{"compound": "Cs4SnGeICl11", "space_group": "Cm", "method": "r2SCAN", "mean nearest-neighbor distance d_NN(Cl) [Å]": 2.384, "mean nearest-neighbor distance d_NN(I) [Å]": 2.819}